DFT results

Within B3LYP-D4/C-PCM, the aqueous cleavage of the Si-Ge bond of SiH(OH)2-GeH3 (a cluster model of SiGe) by HF2⁻ (3 further explicit waters, etchant at 1 mol/L, associative path) (remark: this method missed its lab check; ωB97M-V's barriers for Ge and SiGe are far above those from measured etch rates) is found to have a Gibbs energy change at 25 °C on going from the structure at the foot of the ωB97M-V barrier to the one at its top of 55.1 kJ/mol.
Within HSE06-D3(BJ)//r2SCAN+rVV10, the reaction C (second layer) + Si (top layer) → C (top layer) + Si (second layer) (direct exchange between the top two layers; the two bonded atoms swap places directly, with no adatom or vacancy to help) on clean Si(001)-2×1, strained by −1.5% in its plane (2.29 nm² cell) (remark: not checked against measurements; a bare dimer is flat rather than buckled in some state) is found to have a ΔrE of -0.27 eV and a best-site reaction energy to the product, among the sites sampled of -0.48 eV.
a-InGaZnO (In:Ga:Zn = 5:1:3) (no defects introduced) was studied in DFT-r2SCAN (remark: such values missed their lab check; a learned potential made the glass), where its mean absolute ¹⁷O quadrupolar coupling constant C_Q averaged over 4 quenched samples equals 2.98 MHz, its lowest per-sample mean magnitude of the ¹⁷O nuclear quadrupole coupling constant C_Q across 4 quenched samples equals 2.80 MHz, its average magnitude of the ¹⁷O quadrupole coupling constant C_Q, highest of 4 melt-quenched structures equals 3.11 MHz, its scatter (1σ) of the mean size of the quadrupole coupling C_Q of ¹⁷O (over 4 quenched samples) equals 0.15 MHz, its mean size of the quadrupole coupling C_Q of ⁶⁷Zn (mean over 4 quenched samples) equals 21.0 MHz and its mean size of the quadrupole coupling C_Q of ⁶⁷Zn (lowest of 4 quenched samples) equals 19.5 MHz.
the Si atom adsorbed on the Si termination of CsCl-type RuSi(210) (unreconstructed surface, lowest-energy termination) was studied in RPBE (remark: the same calculation in r2SCAN missed its lab check on pure metals' adatoms; this ideal face wouldn't be stable in equilibrium), where its energy barrier to migration parallel to [001] equals 0.77 eV and its hopping barrier across [001] equals 1.18 eV.